MoBO3 in P6_322, no. 182 / r2SCAN+U / rigidity modulus: 86 GPa / modulus of elasticity in tension: 225 GPa